Simulation summary

| crystal | space group | theory | nearest neighbours (Si–Si) [Å] | nearest neighbours (Pd–Si) [Å] | nearest neighbours (Mg–Si) [Å] |
|---|---|---|---|---|---|
| Mg2PdSi2 | C2/m | DFT-r2SCAN | 2.34 | 2.41 | 2.77 |